Simulation summary

| formula | symmetry | system | method | Zn binding energy (one added atom) [eV] | intercalation voltage for one added Zn atom [V] | lattice volume expansion due to a single zinc interstitial [Å^3] | difference in total cell magnetic moment (with minus without one interstitial Zn atom) [μ_B] |
|---|---|---|---|---|---|---|---|
| Zr4SiC3 | P63/mmc | interstitial Zn | DFT-r2SCAN | 0.05 | 0.02 | 9.8 | 0.00 |